Computed values

fcc zirconium(001) surface, t_film = 4.5 Å
functional: DFT-PBE
work function Φ: 3.99 eV
experiment: Zr (P63/mmc): work function 4.21 eV (polycrystal, thermionic)

HfZrTiN₃ (P3m1, No. 156), F_N center (site 4 of 6), dopant: F, 16.7%
functional: DFT-PBE
density of states within about 0.4 eV of the Fermi energy: 0.445 states/eV per atom